Task: estimate the r2SCAN+rVV10 result for Cu₅(NH₃)₄(CN)₆ (P2₁/c, no. 14).
Answer: mean Bader charge (Cu) 0.80 e, mean Bader charge (C) 0.75 e, mean Bader charge (N) -1.36 e and mean Bader charge (H) 0.43 e